First-principles data

tetragonal Li4OI2 (I4/mmm, no. 139) | PET-OMAD-S (machine-learned potential) | lowest optical phonon at the zone centre (negative if imaginary) 87.30 cm⁻¹ | mean lattice thermal conductivity at 300 K 1.748 W/(m K) | lattice thermal conductivity across the c axis at 300 K 2.338 W/(m K) | lattice thermal conductivity along the c axis at 300 K 0.567 W/(m K) | mean lattice thermal conductivity at 300 K with a single isotope of each element 1.757 W/(m K)